Simulation summary

r2SCAN+rVV10 gives a (01-12) slab of mercury indium sulfide (Hg3In4S) (R-3m, #166) a work function φ of 4.06 eV.
r2SCAN+rVV10 gives the (0 0 1) Y3SiTe2 surface (Immm, #71) a work function φ of 3.19 eV.
r2SCAN meta-GGA gives the (110) surface of Sc12Ni6Si (Im-3) a work function φ of 3.63 eV.
r2SCAN meta-GGA gives the (01-15) intermetallic Zr2NiAl3 surface (R-3m, #166) a work function φ of 3.93 eV.
r2SCAN+D4 predicts that the (010) surface of LaTe5 (Cmcm) has a work function φ of 5.51 eV.
r2SCAN meta-GGA gives the (001) surface of MgAg3Sn (P21/m) a work function φ of 4.15 eV.
r2SCAN+D4 predicts that the (0001) intermetallic IrPt surface (R-3m, #166) has a work function φ of 5.48 eV.
DFT-LDA predicts that a (0 2 1) slab of scandium selenide (ScSe5) (Cmcm, #63) has a work function φ of 5.21 eV.
r2SCAN meta-GGA predicts that a (11-20) slab of iron cobalt germanide (Fe2Co3Ge) (P-3m1, #164) has a work function φ of 4.79 eV.
r2SCAN meta-GGA predicts that a (3 0 1) slab of palladium telluride (Pd8Te) (I4/mmm, #139) has a work function φ of 5.01 eV.
r2SCAN meta-GGA gives the (0 1 2) ordered TiGe0.5Si0.5 surface (P21/m, #11) a work function φ of 4.39 eV.
r2SCAN meta-GGA predicts that the (11-26) surface of Fe6Co (R-3m) has a work function φ of 3.92 eV.
r2SCAN meta-GGA gives a (3 1 0) slab of tantalum boride (Ta3B2) (P4/mbm, #127) a work function φ of 4.26 eV.
r2SCAN meta-GGA predicts that the (1 1 2) intermetallic Zr2CoGa8 surface (P4/mmm, #123) (nonmagnetic calculation) has a work function φ of 4.25 eV.
r2SCAN meta-GGA predicts that the (1 0 7) intermetallic Ba3Au4Sn4 surface (Immm, #71) has a work function φ of 3.59 eV.
r2SCAN meta-GGA predicts that the (1 0 1) intermetallic SrCaZn surface (Pnma, #62) has a work function φ of 2.60 eV.
r2SCAN meta-GGA predicts that the (0 1 2) intermetallic Tb6RhCd5 surface (Immm, #71) has a work function φ of 3.17 eV.
r2SCAN meta-GGA gives the (0 6 1) MAB phase manganese aluminum boride surface a work function φ of 4.39 eV.
r2SCAN meta-GGA predicts that the (0 0 1) intermetallic Cu2Al surface (Cmcm, #63) has a work function φ of 4.79 eV.
r2SCAN meta-GGA predicts that the (10-14) intermetallic TbCdSn surface (P63/mmc, #194) has a work function φ of 4.12 eV.
r2SCAN meta-GGA gives a (10-10) slab of strontium indium arsenide (SrIn2As2) (P63/mmc, #194) a work function φ of 3.35 eV.
r2SCAN meta-GGA gives a (1 3 0) slab of titanium iridium oxide (Ti3IrO) (Cmcm, #63) a work function φ of 4.05 eV.
r2SCAN meta-GGA gives the (010) surface of HfIrZn (Cmcm) a work function φ of 4.28 eV.
r2SCAN+rVV10 predicts that the (1 0 3) Sc3SbTe2 surface (Immm, #71) has a work function φ of 3.50 eV.
r2SCAN meta-GGA predicts that the (001) surface of AcHg6 (P4/mmm) has a work function φ of 3.58 eV.
r2SCAN meta-GGA gives a (0 1 0) slab of strontium gold nitride (Sr2AuN) (Cmcm, #63) a work function φ of 3.74 eV.
r2SCAN meta-GGA predicts that the (1 5 1) intermetallic ScIn2 surface (Cmmm, #65) has a work function φ of 3.94 eV.
r2SCAN meta-GGA predicts that the (101) surface of CaCu2Si2 (I4/mmm) has a work function φ of 2.71 eV.
r2SCAN meta-GGA gives a (1 0 0) slab of titanium nickel silicide (Ti4Ni4Si7) (I4/mmm, #139) (nonmagnetic calculation) a work function φ of 4.87 eV.
r2SCAN meta-GGA predicts that the (001) surface of W2Mo3Si3 (Ibam) has a work function φ of 4.32 eV.
r2SCAN+rVV10 gives the (010) surface of Ho2Mg (Cmcm) a work function φ of 3.69 eV.
r2SCAN+rVV10 predicts that the (0 3 2) intermetallic Hg5Pb surface (Pmmn, #59) has a work function φ of 4.26 eV.